Simulation summary

Crystal  Symmetry  Functional  Result
orthorhombic Hf2IrRh  Cmcm, no. 63  r²SCAN  colour CIELAB (L*) 75; colour CIELAB (a*) 2; colour CIELAB (b*) 7; colour CIELAB (C*) 7
Li2ZnSe2  P3m1  HSE06  calculated least direct gap 2.51 eV; calculated band gap with spin-orbit coupling 2.42 eV
monoclinic Ag2GaSr2  C2/m, no. 12  r²SCAN  plasma frequency 2.99 eV; rms Fermi velocity 3.93 ×10⁵ m/s; resistivity times mean free path 24.2 ×10⁻¹⁶ Ω m²; lowest plasma frequency 2.14 eV; highest plasma frequency 3.39 eV; resistivity times mean free path along best axis 19.6 ×10⁻¹⁶ Ω m²
rhombohedral CaF6Na2Pb  R3, no. 146  r2SCAN shifted to the HSE06 gap+SOC  onset of direct absorption at 1 per μm 5.79 eV; calculated onset above band gap 0.01 eV; onset of direct absorption at 10 per μm 5.91 eV; direct absorption at 589 nm 0.00 per μm; efficiency of an ideal solar cell 0.5 μm thick by direct absorption 0.0 %
orthorhombic Ag7Al2Mg2  Imm2, no. 44  r²SCAN  nearest neighbours (Ag–Al) 2.63 Å; nearest neighbours (Mg–Ag) 2.76 Å
monoclinic Ag2BaS2Se2Sn  C2, no. 5  r2SCAN+rVV10  calculated band gap 0.58 eV
orthorhombic Mg14O16VZn  Pmmm, no. 47  r2SCAN+U  bulk modulus 170 GPa
Ca2MgPt4Ge3  P-4m2  r²SCAN  volume 18.9 Å³/atom
C13H11Br2NO3S2  P-1  r2SCAN+rVV10  hole mass (at 8° from b) 2.8 m_e; hole mass (at 15° from [10−1]) 5.1 m_e; hole mass (at 22° from [101]) 9.6 m_e
tetragonal dihafnium silicide  I4/mcm, no. 140  r²SCAN  mean Bader charge (Hf) 0.84 e; mean Bader charge (Si) -1.67 e
CuPt3O6  Cmmm  r2SCAN+U  nearest neighbours (Pt–O) 1.96 Å; nearest neighbours (Cu–O) 2.15 Å
C20H17ClN2O4  P1  r2SCAN+rVV10  mean Bader charge (C) 0.09 e; mean Bader charge (H) 0.11 e; mean Bader charge (O) -1.05 e; mean Bader charge (N) -1.34 e; mean Bader charge (Cl) 3.27 e
Heusler Au2InZr  -  r²SCAN  interband ε2 (0.5 eV) 12; interband ε2 (0.75 eV) 12; interband ε2 (1 eV) 15; interband ε2 (1.25 eV) 22; interband ε2 (1.5 eV) 34; interband ε2 (2 eV) 26
triclinic Ag2AlAsS4  P1, no. 1  r²SCAN  bulk over shear modulus 2.50; longitudinal sound speed 3.19 km/s; transverse sound speed 1.63 km/s; mean sound speed 1.82 km/s; Debye temperature 192 K; minimum lattice thermal conductivity 0.45 W/(m K)
monoclinic AtBr4In5  C2/m, no. 12  r2SCAN+SOC  r2SCAN gap with the coupling 0.77 eV
monoclinic BeCl3Fr  C2/m, no. 12  r2SCAN+rVV10  field gradient Vzz (Fr) -2.90 ×10²¹ V/m²; field gradient's asymmetry (Fr) 0.27; field gradient Vzz (Be) -0.27 ×10²¹ V/m²; field gradient's asymmetry (Be) 0.94; quadrupole coupling size (Be) 0.339 MHz; highest NQR line (Be) 0.193 MHz
CeSc2WO8  Cmmm  r²SCAN  electrons per atom (filled shells, Ce 5d) 1.4; band centre from the valence band top (filled shells, Ce 5d) -3.26 eV; electrons per atom (filled shells, Ce 4f) 0.9; band centre from the valence band top (filled shells, Ce 4f) -1.51 eV; electrons per atom (filled shells, Sc 3d) 1.1; band centre from the valence band top (filled shells, Sc 3d) -2.84 eV
orthorhombic CuLuSe2SrTe  Cmcm, no. 63  r2SCAN+rVV10  quadrupole coupling size (Lu) 381 MHz; highest NQR line (Lu) 79.3 MHz; field gradient Vzz (Cu) 1.78 ×10²¹ V/m²; field gradient's asymmetry (Cu) 0.30; quadrupole coupling size (Cu) 9.48 MHz; highest NQR line (Cu) 4.81 MHz
triclinic F5Ni3O  P1, no. 1  r2SCAN+U  bulk over shear modulus 2.84; longitudinal sound speed 6.11 km/s; transverse sound speed 2.99 km/s; mean sound speed 3.36 km/s; Debye temperature 450 K; minimum lattice thermal conductivity 1.4 W/(m K)
orthorhombic AlCoFe14  Cmmm, no. 65  r²SCAN  states at the Fermi level per eV per atom of its element (Fe 3d) 0.44; states at the Fermi level per eV per atom of its element (Co 3d) 0.18; states at the Fermi level per eV per atom of its element (Al 3p) 0.22
cubic Ba2O6SnY  Fm-3m, no. 225  r²SCAN  field gradient Vzz (Ba) 0.00 ×10²¹ V/m²; field gradient Vzz (Y) 0.00 ×10²¹ V/m²; field gradient Vzz (Sn) 0.00 ×10²¹ V/m²; field gradient Vzz (O) 1.25 ×10²¹ V/m²; field gradient's asymmetry (O) 0.00; quadrupole coupling size (O) 0.772 MHz
trigonal Ba3CaGe2O8  P-3m1, no. 164  HSE06  calculated band gap 5.99 eV
monoclinic BiIn2PdS6  P2_1/m, no. 11  r2SCAN+rVV10  mean Bader charge (Bi) 1.35 e; mean Bader charge (Pd) 0.51 e; mean Bader charge (In) 1.42 e; mean Bader charge (S) -0.78 e
tetragonal NaTPB  I-42m, no. 121  r2SCAN+rVV10  shear modulus 5.6 GPa; Young's modulus 14.4 GPa; Poisson ratio 0.29; density 1.24 g/cm³; hydrostatic bulk modulus 11.5 GPa; universal anisotropy index 0.75